DFT results

[rev-vdW-DF2] atomic H adsorbed on Ru(10-15) precovered with 23.6 B per nm², 1.35 nm² cell (remark: the search may have missed a lower arrangement of the layer): shortest adsorbate-to-substrate H–B bond distance = 1.20 Å
[r²SCAN+rVV10] α-cristobalite SiO2(101) surface with 4.9 single silanol groups per nm², band of the O-H stretch of OH bonded to Hf (the 2nd highest in wavenumber of 3 such; one mode per cell) at the reacting site before the step Hf-O-H* + Hf(NMe2)4 → Hf-O-Hf(NMe2)3* + HNMe2 (earlier: HfCl4 binds at O-H and loses Cl as HCl, then H2O replaces the grafted group's Cl with OH, releasing HCl (three times)), 1.6 nm² cell (remark: not checked against measurements): IR band intensity per simulation cell (electric field along the surface normal) = 0.5 km/mol
[PBEsol ΔSCF on r²SCAN+rVV10 geometries] HfO2(001) (monoclinic, fluorinated, bridging F: 7.6 nm⁻²), F atom (bonded to C, and to Hf of the surface) of intact adsorbed CHF3, coverage 0.95 per nm² (remark: not checked against measurements; one of several forms of this termination; the surface is metastable, as it has a lower form): F 1s binding energy shift relative to F bonded to C in gas-phase CHF3 = -0.77 eV
[r2SCAN] AlP (F-43m), in shear on (111) along [-1-12], other stresses relaxed: strain perpendicular to the slip plane at a shear strain of 21% = 1.2 %, strain perpendicular to the slip plane at a shear strain of 24.5% = 1.8 %
[LAK on r²SCAN+rVV10 geometries] 2H-WS2 (P63/mmc) with a substitutional I_S density of 7.7×10²⁰ cm⁻³ (2.08% of the S sublattice), bulk layered crystal, periodic array of neutral dopants, at the undoped r2SCAN+rVV10 lattice, no spin-orbit coupling (remark: not checked against measurements; its carriers are neither clearly free nor bound): projection of the CBM state onto I = 2.5 %, minority-spin CBM minus majority-spin CBM = 0.021 eV
[vdW-DF2] adsorbed CpHf(NMe2)3 on an adsorbate-free Al(111) surface, coverage 0.91 per nm², intact: shortest N(adsorbate)-Al(surface) bond length = 2.18 Å
[LAK on r²SCAN geometries] amorphous 1:2:1 indium-gallium-zinc oxide, In atom (bonded to 5 O; 3.98 Å from the defect) at an O vacancy with one H 3.9 Å away (charge -1; as H on metal; the missing O was bonded to 2 Ga and 1 Zn; the metals nearest to the vacant site are Ga at 1.3 Å, Ga at 2.1 Å, In at 2.1 Å, Ga at 3.3 Å and Ga at 3.4 Å) (remark: such values missed their lab check, which had only other elements; a learned potential made the glass; metals trap two of the electrons, and in HSE06 such forms are almost never as stable as charge +1; the sign means little, as η is near 1): ¹¹⁵In NMR quadrupolar coupling parameter C_Q = -74 MHz
[ωB97X-D3(BJ)] the gas-phase oxygen transfer Rh(C2H4)2(acac) + N2O → RhO(C2H4)2(acac) + N2, acac: acetylacetonate: entropy of activation along the spin-triplet route from free reactants at 298 K (1 bar standard state) = -123.4 J/(mol K), ΔZPE‡ relative to separated reactants (triplet path) = -7.9 kJ/mol